crystal & symmetry & case & theory & remark & result \\
\hline
TiNb$_{2}$Ru$_{6}$Al$_{3}$ & Immm, No. 71 & (001) surface, 19.4-Å-thick slab & HSE12s & - & density of states within about 0.2 eV of the Fermi level 0.267 states/eV per atom \\
TiV$_{5}$ & Cmmm, No. 65 & - & HSEsol & - & density of states within about 0.2 eV of the Fermi level 1.164 states/eV per atom \\
MoReS$_{3}$Se & Cm, No. 8 & sheet, number of layers: 2 & optB88-vdW & - & density of states within about 0.2 eV of the Fermi level 0.515 states/eV per atom \\
Bi$_{3}$AsSe$_{2}$ & C2/c, No. 15 & (010) surface, 6.9-Å-thick slab & HSE06 & doubtful & density of states within about 0.2 eV of the Fermi level 0.306 states/eV per atom \\
PtNb$_{2}$Te$_{6}$ & C2/m, No. 12 & sheet, number of layers: 2 & HSE06 & - & density of states within about 0.2 eV of the Fermi level 0.198 states/eV per atom \\
U2Co3Si & P63/mmc & (10-10) surface, 13.1 Å film & optPBE-vdW & - & density of states within about 0.2 eV of the Fermi level 1.657 states/eV per atom; spin polarisation near the Fermi level 10.06 %; largest spin moment on one atom 1.555 μB \\
Y$_{5}$Ag & P4/mmm, No. 123 & (101) surface, 13.6-Å-thick slab & r2SCAN+rVV10 & - & density of states within about 0.2 eV of the Fermi level 1.522 states/eV per atom \\
FeCoPt$_{2}$ & I4/mmm, No. 139 & (100) surface, 9.4-Å-thick slab & BEEF-vdW & - & density of states within about 0.2 eV of the Fermi level 0.886 states/eV per atom; spin polarisation near the Fermi level -58.83 %; largest spin moment on one atom 3.143 μB \\
HfTi$_{2}$N & Cmmm, No. 65 & (100) surface, 11.4-Å-thick slab & r2SCAN & - & density of states within about 0.2 eV of the Fermi level 0.660 states/eV per atom \\
IrPdSi$_{2}$ & Pmc2$_{1}$, No. 26 & (010) surface, 12.1-Å-thick slab & PBEsol & - & density of states within about 0.2 eV of the Fermi level 0.217 states/eV per atom \\
Pt$_{2}$GeSn & Pmmn, No. 59 & (100) surface, 6.0-Å-thick slab & r2SCAN & - & density of states within about 0.2 eV of the Fermi level 0.346 states/eV per atom \\
Zr2Ta2Rh & I4/mmm & (110) surface, 4.7 Å film & r2SCAN & - & density of states within about 0.2 eV of the Fermi level 1.239 states/eV per atom \\
HfVS$_{2}$Se$_{2}$ & C2/m, No. 12 & sheet, layer count 1 & HSE06+D3(BJ) & doubtful: the cells may be in different spin or electronic states, so their differences needn't come from the stated change & density of states within about 0.2 eV of the Fermi level 0.074 states/eV per atom; spin polarisation near the Fermi level 40.07 %; largest spin moment on one atom 1.341 μB \\
ZrIn3 & I4/mmm & (100) surface, 10.6 Å film & PBEsol & - & density of states within about 0.2 eV of the Fermi level 0.741 states/eV per atom \\
Ru$_{5}$RhPt$_{2}$ & P3m1, No. 156 & - & PBEsol & - & density of states within about 0.2 eV of the Fermi level 1.016 states/eV per atom; shear modulus (Hill average) 121.3 GPa; Young's modulus (Hill average) 322.9 GPa; elastic constant C11 554.6 GPa; elastic constant C12 209.2 GPa; elastic constant C13 201.1 GPa \\
Y$_{2}$RuIn$_{3}$ & P6$_{3}$/mmc, No. 194 & (10$\bar{1}$0) surface, 5.0-Å-thick slab & r2SCAN+SOC & - & density of states within about 0.2 eV of the Fermi level 0.736 states/eV per atom \\
ScCoCuIn & F$\bar{4}$3m, No. 216 & - & N12 & - & density of states within about 0.2 eV of the Fermi level 0.801 states/eV per atom; mean Fermi velocity 3.682 10⁵ m/s; spin polarisation near the Fermi level -5.24 % \\
Ru$_{2}$CoAl$_{2}$ & I4/mmm, No. 139 & (001) surface, 7.0-Å-thick slab & HISS & - & density of states within about 0.2 eV of the Fermi level 0.272 states/eV per atom; spin polarisation near the Fermi level -5.43 %; largest spin moment on one atom 2.416 μB \\
Ti$_{5}$Cu & Cmmm, No. 65 & (100) surface, 4.0-Å-thick slab & HSE12 & - & density of states within about 0.2 eV of the Fermi level 0.558 states/eV per atom \\
Ti2Si & I4/mcm & (100) surface, 12.2 Å film & HSE12s & - & density of states within about 0.2 eV of the Fermi level 0.529 states/eV per atom \\
Mn$_{3}$Co$_{3}$Si$_{2}$ & R3m, No. 160 & (11$\bar{2}$0) surface, 7.9-Å-thick slab & HSE03 & - & density of states within about 0.2 eV of the Fermi level 0.246 states/eV per atom; spin polarisation near the Fermi level 23.22 %; largest spin moment on one atom 4.161 μB \\
Y$_{3}$Ag$_{2}$Al & P4/mmm, No. 123 & (110) surface, 5.0-Å-thick slab & PBEsol & - & density of states within about 0.2 eV of the Fermi level 1.380 states/eV per atom \\
WMoGe2 & P-6m2 & - & r2SCAN+SOC & - & density of states within about 0.2 eV of the Fermi level 0.314 states/eV per atom; mean Fermi velocity 4.264 10⁵ m/s \\
PtAu$_{3}$ & P$\bar{6}$m2, No. 187 & (11$\bar{2}$0) surface, 4.2-Å-thick slab & HSE06 & doubtful & density of states within about 0.2 eV of the Fermi level 0.457 states/eV per atom \\